Q: What does r2SCAN+rVV10 shifted to the HSE06 gap give for KLaI4 [#10]?
A: The lowest photon energy with direct absorption coefficient α_dir ≥ 1 μm⁻¹ is 3.82 eV, the calculated offset of the absorption onset above the band gap is 0.44 eV, the lowest photon energy with direct absorption coefficient α_dir ≥ 10 μm⁻¹ is 4.09 eV, the direct absorption coefficient at 589 nm is 0.00 per μm and the η_max of an ideal 0.5 μm thick solar cell (direct transitions only) is 0.4 %.

Task: estimate the r2SCAN+rVV10 shifted to the HSE06 gap result for C30H24CdN4O8 [#2].
Answer: lowest photon energy with direct absorption coefficient α_dir ≥ 1 μm⁻¹ 3.40 eV, calculated offset of the absorption onset above the band gap 0.04 eV, lowest photon energy with direct absorption coefficient α_dir ≥ 10 μm⁻¹ 4.03 eV, direct absorption coefficient at 589 nm 0.00 per μm and η_max of an ideal 0.5 μm thick solar cell (direct transitions only) 1.4 %